Computed values

We ran HSE06-D3(BJ)//r²SCAN+rVV10 on the reaction MoO2Cl2 → MoOCl2* + O* on Si(100)-(2×1), with one NH2 and one H on each dimer, and every NH2 on the same side of the row (1.18 nm² cell) (remark: r2SCAN+rVV10 missed its lab check on barriers; an approximate top, which may be no true saddle; its electronic state is in doubt) and found that its activation barrier (from the adsorbed state) is 0.54 eV and its transition-state energy (relative to the separated reactants) is -0.81 eV.
We ran r²SCAN+rVV10 on the reaction Ir(MeCp)(chd) → Ir(MeCp)* + chd (Ir(MeCp)(chd) = (1,3-cyclohexadiene)(methylcyclopentadienyl)iridium) on a-Si3N4 with 4.3 NH2/nm² and 4.3 NH/nm² (1.16 nm² periodic slab model) (remark: this method missed its lab check on barriers; a higher saddle may lie on the way; a lower path may exist; its edge-sharing tetrahedra may be unusually reactive; one patch of a glass that a learned potential made; the saddle covers only part of the step; the slab has a lower form) and found that its activation barrier (from the adsorbed state) is 3.19 eV and its transition-state energy (relative to the separated reactants) is 2.25 eV.
When the reaction MoCl5 → MoCl4* + Cl* on hydroxylated monoclinic HfO2(-111) slab with a terminal OH density of 2.3 nm⁻² and a bridging OH density of 2.3 nm⁻² (1.31 nm² periodic slab model) is calculated with optB88-vdW//r²SCAN+rVV10 (remark: r2SCAN+rVV10 missed its lab check on barriers; a higher saddle may lie on the way; an unconfirmed saddle; includes a rearrangement of the surface; other bonds change too; the saddle covers only part of the step; the saddle may be that of another motion), the activation barrier (from the adsorbed state) is 0.29 eV.
We ran r²SCAN+rVV10 on the reaction Mo(C6H6)(C6H6·H)* + H2 → MoH(C6H6)* + C6H6·H2 on methylated amorphous SiO2 (a model of SiOCH), with 2.8 Si-CH3 and 1.4 OH per nm², carrying the product of O-H* + Mo(C6H6)2 → O-Mo(C6H6)(C6H6·H)* (1.45 nm² periodic slab model) (remark: not checked against measurements; a lower path may exist; one patch of a glass that a learned potential made; the slab may have a lower form) and found that its activation barrier (from the adsorbed state) is 0.86 eV and its transition-state energy (relative to the separated reactants) is 0.80 eV.
We ran rev-vdW-DF2//r²SCAN+rVV10 on the reaction F* + MoCl5 → Cl* + MoFCl4 on (111)-oriented TiN terminated by a full monolayer of fluorine instead of the next plane of nitrogen (0.93 nm² periodic slab model) (remark: r2SCAN+rVV10 missed its lab check on barriers; an approximate top, which may be no true saddle) and found that its activation barrier (from the adsorbed state) is 1.21 eV and its transition-state energy (relative to the separated reactants) is 0.65 eV.
We ran rev-vdW-DF2//r²SCAN+rVV10 on the reaction MoO2Cl2 → MoO2Cl* + Cl* (opening one of the surface's Si-Ge bonds) on 2×1 reconstruction of the Si0.5Ge0.5 (100) surface terminated with one hydrogen per dimerized atom (1.22 nm² periodic slab model) (remark: r2SCAN+rVV10 missed its lab check on barriers; one random arrangement of the alloy) and found that its activation barrier (from the adsorbed state) is 1.39 eV and its transition-state energy (relative to the separated reactants) is 1.01 eV.
When the reaction C7H18NSi* + H2O → SiMe3(NEt2) + OH* at a full inhibitor layer of (diethylamino)trimethylsilane (bound by SiMe3(NEt2) → SiC7H18N* + ½ H2; 1.9 per nm²) on clean (0001) facet of Ru (1.57 nm² periodic slab model) is calculated with optB88-vdW//r²SCAN+rVV10 (remark: r2SCAN+rVV10 missed its lab check on layers' densities and losses; includes a rearrangement of the surface), the activation barrier (from the adsorbed state) is 0.79 eV.
When the reaction Hf(MeCp)2Me2 → Hf(MeCp)Me2* + MeCp* (Hf(MeCp)2Me2 = dimethylbis(methylcyclopentadienyl)hafnium) on clean (0001) facet of Co (1.47 nm² periodic slab model) is calculated with RPBE//r²SCAN+rVV10 (remark: r2SCAN+rVV10 missed its lab check on barriers; from a constrained structure, not a true saddle), the activation barrier (from the adsorbed state) is 0.59 eV and the transition-state energy (relative to the separated reactants) is 2.25 eV.
We ran HSE06-D3(BJ)//r²SCAN+rVV10 on the reaction MoO2(acac)* + H2 → MoHO(OH)(acac)* on hydroxylated monoclinic ZrO2(-111), with 4.5 bridging OH per nm², carrying the product of O-H* + MoO2(acac)2 → O-MoO2(acac)* + Hacac (1.33 nm² cell) (remark: not checked against measurements) and found that its activation barrier (from the adsorbed state) is 1.48 eV, its transition-state energy (relative to the separated reactants) is 1.29 eV and its reaction energy (from the separated reactants to the adsorbed products) is 0.28 eV.
When the reaction Ta(NtBu)(NMe2)3 → C10H26N4Ta* + H* (by C-H scission; Ta(NtBu)(NMe2)3 = (tert-butylimido)tris(dimethylamido)tantalum) on clean (111) facet of Cu (1.48 nm² periodic slab model) is calculated with r²SCAN+rVV10 (remark: this method missed its lab check on barriers), the activation barrier (from the adsorbed state) is 1.02 eV and the transition-state energy (relative to the separated reactants) is -1.01 eV.